First-principles data

Within r²SCAN+rVV10, WTeO5 (No. 4) is found to have a density ρ of 6.35 g/cm³, an E_compound − E_competing phases of 24 meV per atom and a cohesive energy Ec of 5.38 eV per atom. Within r2SCAN, RaBaPt2 (Amm2) is found to have a density ρ of 10.21 g/cm³, a cohesive energy Ec of 4.49 eV per atom and a density of states at the Fermi level of 0.11 per eV per atom. Within r2SCAN, CsTaO3 (No. 148) is found to have a density ρ of 6.63 g/cm³ and a cohesive energy Ec of 6.25 eV per atom. ZrTaNi6 (No. 187) was studied in r2SCAN, where its density ρ equals 10.48 g/cm³, its E_compound − E_competing phases equals 11 meV per atom, its cohesive energy Ec equals 5.58 eV per atom and its density of states at the Fermi level equals 0.42 per eV per atom. Ga12P10Se2S (P21) was studied in r2SCAN, where its density ρ equals 4.22 g/cm³, its E_compound − E_competing phases equals 3 meV per atom and its cohesive energy Ec equals 3.60 eV per atom. Within r2SCAN, VCoB3 (Cmcm) is found to have a density ρ of 6.14 g/cm³, an E_compound − E_competing phases of -4 meV per atom, a cohesive energy Ec of 6.17 eV per atom and a density of states at the Fermi level of 0.34 per eV per atom. Within r2SCAN, Sc2Mo3Ge4 (No. 62) is found to have a density ρ of 7.49 g/cm³, an E_compound − E_competing phases of -90 meV per atom, a cohesive energy Ec of 5.07 eV per atom and a density of states at the Fermi level of 0.34 per eV per atom. SnNBr (No. 59) was studied in r²SCAN+rVV10, where its density ρ equals 5.58 g/cm³, its E_compound − E_competing phases equals 177 meV per atom and its cohesive energy Ec equals 3.50 eV per atom. Within r2SCAN, Na2HfF6 (No. 14) is found to have a density ρ of 4.78 g/cm³, an E_compound − E_competing phases of 1 meV per atom and a cohesive energy Ec of 5.19 eV per atom. Within rev-vdW-DF2, LiTlO (Pmmn) is found to have a density ρ of 7.45 g/cm³ and an E_compound − E_competing phases of 10 meV per atom. SrPo6Te2 (P4/nmm) was studied in PBEsol, where its density ρ equals 8.26 g/cm³ and its density of states at the Fermi level equals 0.38 per eV per atom. Within r2SCAN, rock-salt YTe (Fm-3m) is found to have a density ρ of 6.14 g/cm³, a cohesive energy Ec of 4.71 eV per atom and a density of states at the Fermi level of 0.573 per eV per atom. NaCdF3 (R3c) was studied in r2SCAN, where its density ρ equals 4.50 g/cm³, its E_compound − E_competing phases equals 20 meV per atom and its cohesive energy Ec equals 3.61 eV per atom. Within r2SCAN, Li3BrF2 (No. 139) is found to have a density ρ of 3.13 g/cm³, an E_compound − E_competing phases of 47 meV per atom and a cohesive energy Ec of 3.95 eV per atom. Within r²SCAN+rVV10, RbMgSb (No. 129) is found to have a density ρ of 3.83 g/cm³, an E_compound − E_competing phases of -116 meV per atom and a cohesive energy Ec of 2.55 eV per atom. Within r2SCAN, AcThSnI (No. 160) is found to have a density ρ of 8.01 g/cm³, an E_compound − E_competing phases of 255 meV per atom, a cohesive energy Ec of 4.33 eV per atom and a density of states at the Fermi level of 0.58 per eV per atom. SrZn2Ge2 (I4/mmm) was studied in r2SCAN, where its density ρ equals 5.96 g/cm³, its cohesive energy Ec equals 2.92 eV per atom and its density of states at the Fermi level equals 0.165 per eV per atom. Within r2SCAN, LuHfW3Re (No. 160) is found to have a density ρ of 16.47 g/cm³, an E_compound − E_competing phases of 14 meV per atom, a cohesive energy Ec of 7.18 eV per atom and a density of states at the Fermi level of 0.42 per eV per atom. Within rev-vdW-DF2, AlSbI (No. 164) is found to have a density ρ of 4.22 g/cm³ and an E_compound − E_competing phases of 45 meV per atom. Within r2SCAN, YPd5Al2 (I4/mmm) is found to have a density ρ of 8.92 g/cm³, an E_compound − E_competing phases of -53 meV per atom, a cohesive energy Ec of 4.93 eV per atom and a density of states at the Fermi level of 0.24 per eV per atom. Within r²SCAN+rVV10, Co2Ge3Te3 (R-3) is found to have a density ρ of 7.27 g/cm³, an E_compound − E_competing phases of 17 meV per atom and a cohesive energy Ec of 3.86 eV per atom. As measured, LiF (Fm-3m) has a cohesive energy of 4.35 eV per atom (single crystal). As measured, LiF (cubic, Fm-3m) has a density of 2.64 g/cm³ (298 K). LiF (P4/mmm) was studied in r2SCAN, where its density ρ equals 1.71 g/cm³, its E_compound − E_competing phases equals 54 meV per atom and its cohesive energy Ec equals 4.35 eV per atom. Mg2Ga2O5 (No. 12) was studied in r2SCAN, where its density ρ equals 4.92 g/cm³, its E_compound − E_competing phases equals 46 meV per atom and its cohesive energy Ec equals 5.06 eV per atom. Within r2SCAN, Li2MgSi (No. 216) is found to have a density ρ of 1.72 g/cm³ and a cohesive energy Ec of 2.65 eV per atom.